r²SCAN+rVV10 gives the etch step Cl2(g) → Cl (near the surface, with no covalent bond to it) + Cl (on a further Si), with none of the surface's bonds parted (the first reaction of Cl2 near the Si-Ge back bond of (*Ge)SiCl3; once the site has reacted with 2 Cl2; Ge in place of two of the site's Si neighbours) on Si(100)-(2×1):Cl with one Cl on each dimer atom (1.18 nm² supercell) (remark: includes the strain of a crowded layer) a Cl-Cl distance at the transition state (a bond that the reaction breaks) of 2.59 Å and a lower bound on the transition state's imaginary frequency of 111 cm-1.
r²SCAN predicts that Y₅Ge₄ [Cmce] (structure optimized with r2SCAN, axes chosen so that a > c > b) has a ballistic conductance per area (across the (111) plane) of 0.251 ×10¹⁵ S/m².
r²SCAN+rVV10 with PBEsol's Born charges and ε∞ predicts that rutile TiO2 ((001) film at -2% biaxial strain, space group P42/mnm, the ideal rutile cell's axes a ≤ b, single domain at 0 K and fixed strain) (remark: this method missed its lab check; undoped rutile TiO2 comes out much too soft) has a mean static permittivity of 200, a static permittivity normal to the film of 265, a static permittivity along a of 167, a static permittivity along b of 167 and a static permittivity along c of 265.
rev-vdW-DF2 predicts that a layer of adsorbed NH₂ on the Al-terminated γ-TiAl(110) slab (supercell area of 1.37 nm²) has a work function (10.2 per nm²) of 2.22 eV and a mean Bader charge per adsorbate (10.2 per nm²) of -0.92 e.
PBEsol predicts that the Σ59 (7-13)[11-2] symmetric tilt grain boundary in rock-salt ZrN (remark: not checked against measurements) has a grain boundary energy of 2.514 J/m².
r²SCAN molecular dynamics predicts that the germanium recoil atom in ordered Si₀.₅Ge₀.₅ [F4̄3m] (PKA bonded to 4 Si, 144-atom supercell, 0 K, recoil along [0.75 0.4 1], 54° from the direction to a bonded neighbor, impact parameter 1.3 Å relative to the Ge atom 3.7 Å ahead) has a farthest excursion of the struck atom (after a recoil of 20.6 eV) of 5.67 Å, a farthest excursion of the struck atom (after a recoil of 22.6 eV) of 5.84 Å and a farthest excursion of the struck atom (after a recoil of 24.8 eV) of 7.63 Å.
r²SCAN-D4//PBE0-D3(BJ) gives the gas-phase reaction [Ga(SMe)3]2 → 2 Ga(SMe)3 (remark: not checked against measurements) a dissociation enthalpy at 298 K of 116.9 kJ/mol.
BEEF-vdW on rescaled rev-vdW-DF2 geometries gives S in place of one Al atom 4.4 Å below the Al/Ir-terminated IrAl(110) surface (remark: the same calculation in rev-vdW-DF2 missed its lab check on pure metals) a substitution energy (S taken from gaseous H2S minus H2, Al returned to solid Al) of 4.38 eV.